Crystal, Space group, Case, Functional, Remark, Result
SrCaSb, I4/mmm, "Sn substituting for Sb, 1 in 10", r2SCAN, -, total spin magnetic moment of the cell 1 Bohr magnetons; largest local magnetic moment (spin contribution) 0.029 Bohr magnetons
manganese chromium titanium selenide MnCr₂TiSe₆, #146, "Sn_Cr (site 1 of 2), substituted fraction x = 1/6", HSE06, "doubtful: the run may have ended in a false, metastable or unconverged electronic or spin state", total spin magnetic moment of the cell 1 Bohr magnetons
MgS₂O₇, #2, "Sb_Mg (site 1 of 2), 25% Sb doping", LDA, -, total spin magnetic moment of the cell 1 Bohr magnetons; largest local magnetic moment (spin contribution) 0.392 Bohr magnetons
AgCoF4, P2/m, "Rh substituting for Co, 1 in 4", PBEsol, -, total spin magnetic moment of the cell 4.081 Bohr magnetons; largest local magnetic moment (spin contribution) 2.897 Bohr magnetons
ordered Hg₀.₂Zn₀.₈S, #82, "Hᵢ⁰, supercell size: 30 atoms", PBEsol, -, total spin magnetic moment of the cell 0.926 Bohr magnetons; largest local magnetic moment (spin contribution) 0.084 Bohr magnetons
ScIn3GaN5, R3m, "neutral N vacancy (next to 1 Ga and 3 In), 30-atom cell", DD-r2SCANH, doubtful, total spin magnetic moment of the cell 0.500 Bohr magnetons; largest local magnetic moment (spin contribution) 0.050 Bohr magnetons
Al₂BP₃, #8, "Vac_B⁰ (site 2 of 2), supercell size: 72 atoms", r2SCAN, "doubtful: the moment doesn't fit the electron count, so bands are partly filled on this k-mesh", total spin magnetic moment of the cell 1.5 Bohr magnetons; largest local magnetic moment (spin contribution) 0.267 Bohr magnetons
molybdenum iodide MoI₃, #59, "Te_I (site 2 of 4), substituted fraction x = 1/24", N12, -, total spin magnetic moment of the cell 0.999 Bohr magnetons
calcium bismuth tantalum oxide Ca₂BiTaO₆, #148, "Zr_Bi, substituted fraction x = 1/4", r2SCAN+rVV10, doubtful, total spin magnetic moment of the cell 0.481 Bohr magnetons; largest local magnetic moment (spin contribution) 0.021 Bohr magnetons
FrSnBr3, Pm-3m, "Al substituting for Sn, 25% Al", PBEsol, doubtful, total spin magnetic moment of the cell 0.407 Bohr magnetons; largest local magnetic moment (spin contribution) 0.110 Bohr magnetons
GeBi₄Te₇, #164, "Nb_Bi (site 2 of 2), substituted fraction x = 1/12", r2SCAN+rVV10, -, total spin magnetic moment of the cell 2 Bohr magnetons; largest local magnetic moment (spin contribution) 1.599 Bohr magnetons
NiSO4, Cmcm, "neutral S interstitial, 48-atom cell", r2SCAN, not the ground state, total spin magnetic moment of the cell 16 Bohr magnetons; largest local magnetic moment (spin contribution) 1.724 Bohr magnetons
ordered MgBr₀.₅I₁.₅, #6, "Vac_I⁰ (site 3 of 3), supercell size: 24 atoms", r2SCAN+D3(BJ), -, total spin magnetic moment of the cell 1 Bohr magnetons; largest local magnetic moment (spin contribution) 0.090 Bohr magnetons
RbSO₂H, #12, "N_O (site 2 of 3), substituted fraction x = 1/16", r2SCAN, -, total spin magnetic moment of the cell 1 Bohr magnetons; largest local magnetic moment (spin contribution) 0.461 Bohr magnetons
SrNi₂As₂O₈, #148, "Cl_O (4-fold site), substituted fraction x = 1/32", PBEsol, -, total spin magnetic moment of the cell 15 Bohr magnetons; largest local magnetic moment (spin contribution) 1.565 Bohr magnetons
CdZnSSe, #160, "Vac_Zn⁰ (site 2 of 4), supercell size: 48 atoms", r2SCAN+D3(BJ), "doubtful: the moment doesn't fit the electron count, so bands are partly filled on this k-mesh", total spin magnetic moment of the cell 1.246 Bohr magnetons; largest local magnetic moment (spin contribution) 0.322 Bohr magnetons